{"compound": "ordered AlAs0.5Sb0.5(110) surface", "space_group": "Amm2", "system": "7.7 Å film", "method": "DFT (r2SCAN)", "density of states within about 0.2 eV of the Fermi level [states/eV per atom]": 0.126}
{"compound": "La2NiAgZn", "space_group": "P21/m", "system": "(001) surface, 20.7 Å film", "method": "hybrid DFT (HSE06)", "density of states within about 0.2 eV of the Fermi level [states/eV per atom]": 0.598}
{"compound": "SrMoN3", "space_group": "P1", "system": "Nb_Mo center (site 1 of 2), 1 in 6", "method": "hybrid DFT (HSE06)", "lattice constant a [Å]": 3.687, "lattice constant b [Å]": 6.318, "lattice constant c [Å]": 6.653, "mean distance from the doped site to its 5 nearest neighbours [Å]": 2.006, "change in volume per atom [%]": 1.831}
{"compound": "Pt2Ag", "space_group": "I4/mmm", "system": "Pd_Pt center, 1 in 18", "method": "hybrid DFT (HSE06)", "substitution energy [eV]": -0.17}
{"compound": "TaNbMoP3", "space_group": "Cm", "method": "hybrid DFT (HSE06)", "density of states within about 0.4 eV of the Fermi level [states/eV per atom]": 0.322}
{"compound": "BaSc4Al5", "space_group": "P4/mmm", "method": "DFT (r2SCAN)", "volume [Å³ per atom]": 21.7}
{"compound": "WRh3", "space_group": "Pm-3m", "method": "DFT (PBEsol)", "density of states within about 0.2 eV of the Fermi level [states/eV per atom]": 0.738, "mean Fermi velocity [10⁵ m/s]": 3.881, "shear modulus (Hill average) [GPa]": 177.1, "Young's modulus (Hill average) [GPa]": 448.5, "elastic constant C11 [GPa]": 503.2, "elastic constant C12 [GPa]": 227.5}
{"compound": "r-TiAl2", "system": "Sb_Ti center, 1 in 8", "method": "hybrid DFT (HSE06)", "substitution energy [eV]": 2.82}